Simulation summary

According to hybrid DFT (HSE06), Si on La's site next to interstitial O in hexagonal La2O3 in P-3m1 (charge 0, spin 1/2, about C1 symmetry, nucleus: La with 8 O at 2.40 to 2.80 Å, 2.79 Å from the atom with the most spin, mean of 2 alike) (remark: this charge is never the stable one; the isotropic part lacks core polarization) has an isotropic hyperfine constant a_iso of ¹³⁹La of -19.0 MHz and a ¹³⁹La dipolar hyperfine term A_dip (A∥ = A_iso + 2A_dip) of -1.46 MHz.